| Formula | Case | Theory | Remark | Result |
|---|---|---|---|---|
| reaction IrO(Cp)* → Ir(Cp)* + O* on Ir(211) | - | harmonic transition-state theory on r²SCAN+rVV10//rev-vdW-DF2 | the same calculation in rev-vdW-DF2 missed its lab check on barriers; an adsorbate's ring lies on the surface, and has nearly left its metal | log10 of the forward rate coefficient in s⁻¹ at 200 °C 8.7; log10 of the forward rate coefficient in s⁻¹ at 300 °C 9.4; log10 of the forward rate coefficient in s⁻¹ at 400 °C 9.9 |
| CH3C(CH2)OH* → CH3C(CH)OH* + H* on the Al-terminated NiAl(100) surface | - | harmonic transition-state theory on RPBE//rev-vdW-DF2 | further bonds break past the saddle | log10 of the forward rate coefficient in s⁻¹ at 200 °C -2.0; log10 of the forward rate coefficient in s⁻¹ at 300 °C 0.6; log10 of the forward rate coefficient in s⁻¹ at 400 °C 2.5; log10 of the reverse rate constant in s⁻¹ at 300 °C, per site at unit coverages 1.1; log10 γ at 300 °C, γ = reaction probability per gas-surface collision -6.2 |
| CH3I(a) → CH3(a) + I(a) on CoSi2(110)-Co/Si | - | harmonic transition-state theory on rev-vdW-DF2 | this method missed its lab check on barriers | log10 of the forward rate coefficient in s⁻¹ at 200 °C 3.7; log10 of the forward rate coefficient in s⁻¹ at 300 °C 5.2; log10 of the forward rate coefficient in s⁻¹ at 400 °C 6.3; log10 of the reverse rate constant in s⁻¹ at 300 °C, per site at unit coverages -4.6; log10 γ at 300 °C, γ = reaction probability per gas-surface collision -3.3 |
| reaction Ti(CH3)Cp2* → Ti(CH3)(Cp)* + (Cp)* on Si-terminated C49-TiSi2(021) (axes a < c < b) | - | harmonic transition-state theory on RPBE//rev-vdW-DF2 | DFT didn't follow the whole path | log10 of the forward rate coefficient in s⁻¹ at 200 °C -3.9; log10 of the forward rate coefficient in s⁻¹ at 300 °C -1.1; log10 of the forward rate coefficient in s⁻¹ at 400 °C 0.9; log10 of the reverse rate constant in s⁻¹ at 300 °C, per site at unit coverages -1.1 |
| elementary step Ta(CH3O)5(NH3)(ad) → Ta(CH3O)4(NH3)(ad) + CH3O(ad) on ε-TaN(10-11) terminated by N atoms | - | harmonic transition-state theory on optB88-vdW//rev-vdW-DF2 | the same calculation in rev-vdW-DF2 missed its lab check on barriers; the barrier may be too low, as DFT didn't follow the whole path | log10 of the forward rate coefficient in s⁻¹ at 200 °C 12.9; log10 of the forward rate coefficient in s⁻¹ at 300 °C 12.9; log10 of the forward rate coefficient in s⁻¹ at 400 °C 12.9; log10 of the reverse rate constant in s⁻¹ at 300 °C, per site at unit coverages -0.6 |
| the reaction SiH3N(CH3)2* → N(CH3)2* + SiH3* on Si-terminated tetragonal MoSi2(112) precovered with 8.1 Cl per nm² | 1.24 nm² cell | harmonic transition-state theory on rev-vdW-DF2 | this method missed its lab check on clean surfaces' barriers; the surface itself rearranges; the layer has a lower arrangement that the search missed; the layer rearranges into a higher form than its reference, and a lower one may exist; may include a further rebuilding of the surface; may be too fast, as any rise to the separated fragments isn't counted | log10 of the forward rate coefficient in s⁻¹ at 200 °C -22.9; log10 of the forward rate coefficient in s⁻¹ at 300 °C -17.1; log10 of the forward rate coefficient in s⁻¹ at 400 °C -13.0 |
| elementary step CH3OH* → CH3* + OH* over Mo(110) in the presence of 1.7 preadsorbed C6H6 species per nm² | in-plane cell area 1.75 nm² | harmonic transition-state theory on RPBE//rev-vdW-DF2 | the program warned about an electronic state | log10 of the forward rate coefficient in s⁻¹ at 200 °C 4.6; log10 of the forward rate coefficient in s⁻¹ at 300 °C 6.2; log10 of the forward rate coefficient in s⁻¹ at 400 °C 7.4; log10 of the reverse rate constant in s⁻¹ at 300 °C, per site at unit coverages -6.8 |
| reaction Rh(EtCp)(chd)* → Rh(cyclo[C(CHCH3)CHCHCHCH])(chd)* + H* on Rh(211) precovered with 7.9 O per nm² | 1.78 nm² cell, chd: 1,3-cyclohexadiene | harmonic transition-state theory on r²SCAN+rVV10//rev-vdW-DF2 | the same calculation in rev-vdW-DF2 missed its lab check on clean surfaces' barriers; the layer rearranges into a higher form than its reference, and a lower one may exist; an adsorbate's ring lies on the surface, and has nearly left its metal; the slab's lower magnetic state isn't used; may be too fast, as any rise to the separated fragments isn't counted | log10 of the forward rate coefficient in s⁻¹ at 200 °C 5.2; log10 of the forward rate coefficient in s⁻¹ at 300 °C 6.6; log10 of the forward rate coefficient in s⁻¹ at 400 °C 7.5 |